Relaxed structures from a DFT study of CH2CH adsorbed on Mo(110) precovered with 8.0 O per nm²

They can include metastable forms and reference structures, such as a clean host or a free molecule. Learned potentials proposed many of the starting structures, and made any amorphous part.

A slab (C2H3Mo64O9), relaxed in rev-vdW-DF2 with the first 32 atoms held:
78
Lattice="10.9074 0 0 -3.6358 10.2836 0 0 0 22.5" pbc="T T F"
Mo 0 0 6
Mo 2.727 0 6
Mo 5.454 0 6
Mo 8.181 0 6
Mo -0.909 2.571 6
Mo 1.818 2.571 6
Mo 4.545 2.571 6
Mo 7.272 2.571 6
Mo -1.818 5.142 6
Mo 0.909 5.142 6
Mo 3.636 5.142 6
Mo 6.363 5.142 6
Mo -2.727 7.713 6
Mo 0 7.713 6
Mo 2.727 7.713 6
Mo 5.454 7.713 6
Mo 0.909 1.285 8.226
Mo 3.636 1.285 8.226
Mo 6.363 1.285 8.226
Mo 9.089 1.285 8.226
Mo 0 3.856 8.226
Mo 2.727 3.856 8.226
Mo 5.454 3.856 8.226
Mo 8.181 3.856 8.226
Mo -0.909 6.427 8.226
Mo 1.818 6.427 8.226
Mo 4.545 6.427 8.226
Mo 7.272 6.427 8.226
Mo -1.818 8.998 8.226
Mo 0.909 8.998 8.226
Mo 3.636 8.998 8.226
Mo 6.363 8.998 8.226
Mo 1.795 2.548 10.45
Mo 3.594 5.147 10.426
Mo -1.817 5.157 10.446
Mo 8.169 7.723 10.441
Mo 0.001 0.008 10.459
Mo 2.699 0.001 10.486
Mo 8.184 0.01 10.486
Mo 4.505 2.592 10.495
Mo 7.221 2.591 10.497
Mo 9.96 2.587 10.453
Mo 0.906 5.142 10.452
Mo 6.338 5.166 10.487
Mo 0.024 7.713 10.473
Mo 2.747 7.698 10.489
Mo 5.444 7.734 10.456
Mo 1.808 10.272 10.497
Mo -0.107 3.873 12.593
Mo -0.983 6.386 12.649
Mo 7.33 6.474 12.604
Mo 0.917 8.988 12.616
Mo 0.77 1.321 12.716
Mo 9.033 1.32 12.68
Mo 6.311 1.393 12.667
Mo 2.455 3.768 12.667
Mo 5.199 3.98 12.653
Mo 1.902 6.387 12.655
Mo 4.693 6.57 12.691
Mo -1.744 9.004 12.687
Mo 6.425 9.046 12.712
Mo 3.643 1.269 12.765
Mo 8.09 3.853 12.761
Mo 3.622 9.126 12.81
O 3.57 5.179 13.689
O 2.271 8.053 13.842
O 2.206 2.205 13.903
O 7.739 2.2 13.929
O 5.018 2.335 13.869
O 6.057 7.376 13.909
O -3.06 9.937 13.897
O -0.332 9.887 13.893
O 5.049 9.989 13.891
C -1.218 4.756 14.193
H 7.416 5.008 14.202
C 8.518 5.597 14.364
H -0.731 4.385 15.114
H 8.325 6.02 15.362
